First-principles data

- hexagonal Mg4IrRhGe2 in P-6m2, Al on the Ge site (Al_Ge) (next to 3 Ir), 1/8 substitution: hybrid DFT (HSE06) substitution energy E_sub -0.16 eV
- triclinic TaW in P-1, (001) facet, t_film = 9.1 Å: hybrid DFT (HSE06) electron work function 4.89 eV
- Sc4InBiN2 in P-6m2: DFT-PBEsol electronic density of states near the Fermi level (within about 0.2 eV) 0.489 states/eV per atom, isotropic shear modulus μ (Hill approximation) 65.14 GPa, E_Hill 162.7 GPa, second-order elastic constant C11 210.1 GPa, second-order elastic constant C12 73.77 GPa, second-order elastic constant C13 51.94 GPa
- orthorhombic NbV2C in Cmcm: r2SCAN+D3(BJ)-ATM electronic density of states near the Fermi level (within about 0.2 eV) 0.457 states/eV per atom
- rhombohedral Bi2Sb2Te3 in R-3m: hybrid DFT (HSE06) (remark: doubtful: it includes the strain energy of another functional's geometry) ΔH_f -0.09 eV/atom
- cubic LaCu7O12 in Im-3, Cd on the Cu site (Cd_Cu) (6-fold site), 1/14 substitution: DFT (r2SCAN) substitution energy E_sub 0.00 eV
- hexagonal Ge3SiC4 in P-6m2, neutral Ge self-interstitial (Ge_i), 32-atom cell, μ_i = μ_i(pure element): PBEsol+D3 (remark: doubtful: it includes the strain energy of another functional's geometry) energy of formation -0.21 eV
- tetragonal YScAs in P4/nmm, (101) facet, t_film = 10.8 Å: hybrid DFT (HSE06) electron work function 2.76 eV